Calculated properties

compound  symmetry  case  functional  remark  result
amorphous Ga2O3  -  random O atom, free of defects  r²SCAN with half a core hole  such values missed their lab check; a learned potential made the glass  site-averaged O K-edge XANES onset energy (32 sites, 0.25 Mb cross-section criterion, 1 eV broadening, energy scale aligned with the measured ZnO peak) 532.98 eV; lowest O K-edge XAS onset energy among 32 sites (at a cross section of 0.25 Mb, broadened by 1 eV, aligned to the experimental ZnO peak) 532.26 eV; O K-edge onset (σ = 0.25 Mb, 1 eV broadening, calibrated to expt. ZnO peak, max. of 32 sites) 533.96 eV; 1σ spread in the O K-edge onset energy across 32 sites 0.34 eV; onset energy E_onset of the O K absorption edge at 0.25 Mb (average of the 28 sites with a first coordination shell of 3 Ga, 1 eV broadening, calibrated against the measured ZnO peak) 533.01 eV; onset energy E_onset of the O K absorption edge at 0.25 Mb (average of the 4 sites with a first coordination shell of 4 Ga, 1 eV broadening, calibrated against the measured ZnO peak) 532.81 eV
clean Cu(111) surface  -  MoO2Cl2 adsorbed, 0.88 nm² surface unit cell  optB88-vdW//r²SCAN+rVV10  not checked against measurements  molecular E_ads, negative for exothermic adsorption -0.93 eV
orthorhombic Hf0.5Zr0.5O2(100) on amorphous SiO2  -  Zr atom (bonded to 6 O at 2.01 to 2.29 Å; 2.2 Å from the defect's centre; 3.7 Å into the orthorhombic Hf0.5Zr0.5O2 from the interface) at an O vacancy (charge +1; spin moment 1 μB; 3.0 Å into the orthorhombic Hf0.5Zr0.5O2 from the interface) in a stack  HSE06  one small model of the interface; the alloy is an ordered stand-in  Zr IAO charge (ground state) 1.40 e
(2,4-dimethylpentadienyl)(ethylcyclopentadienyl)ruthenium adsorbed on bare monoclinic WO3(001)  -  molecular adsorption, coverage 0.92 nm⁻²  r²SCAN+rVV10  the gap nearly closes, so it's sensitive to the cell and method  closest nonbonded contact between adsorbate H and surface W 2.89 Å; maximum change in Ru–C bond length upon adsorption 0.052 Å; largest-magnitude change in C-C bond length on adsorption (signed) -0.011 Å
amorphous InGaZnO4 quenched at 270 K/ps  -  Zn atom (neighbours O at 1.95, 2.01 and 2.04 Å; H at 1.59 Å; nearest metal Zn at 2.71 Å; 1.59 Å from the defect) at interstitial H (charge -1; as H on metal; nearest metals Zn at 1.6 Å, Zn at 2.0 Å, In at 2.7 Å, Ga at 2.8 Å and Zn at 3.1 Å)  LAK on r²SCAN geometries  such values missed their lab check; a learned potential made the glass; usually not the lowest form at this charge; includes a lasting rearrangement of the glass  ⁶⁷Zn quadrupolar coupling constant C_Q -21.6 MHz; quadrupolar asymmetry 0.65
monoclinic YAl3N4  Cm  gallium substitutional on yttrium (GaY), alloy with an ordered atomic arrangement  DD-RSH-CAM  -  photoluminescence linewidth at 300 K for recombination of a conduction-band electron with the defect in charge state +1 0.63 eV
gas-phase reaction AlF3 + H2O → AlF2(OH) + HF  -  -  transition-state theory on ωB97M(2)//PBE0-D3(BJ)  not checked against measurements; the saddle lies below the separated products; the barrier from the reactants' complex may be much higher  log10 of the reaction frequency per molecule (s⁻¹) in 100 Pa of co-reactant at 200 °C 1.9; log10 of the reaction frequency per molecule (s⁻¹) in 100 Pa of co-reactant at 300 °C 2.3; log10 of the reaction frequency per molecule (s⁻¹) in 100 Pa of co-reactant at 400 °C 2.5
amorphous HfO2 with 6.7 OH/nm²  -  reaction O-[C5H13O2Si]* + Hf(OtBu)4 → O-Hf(OtBu)3* + [C5H13O2Si]OtBu* (Hf(OtBu)4 = tetrakis(tert-butoxo)hafnium) at a full inhibitor layer of trimethoxy(propyl)silane (bound by Si(nPr)(OMe)3 + H* → SiC5H13O2* + CH4O; 2.5 per nm²), 1.19 nm² surface unit cell  optB88-vdW//r²SCAN+rVV10  not checked against measurements; one patch of a glass that a learned potential made; other bonds change too  E(adsorbed products) − E(separated reactants) 0.90 eV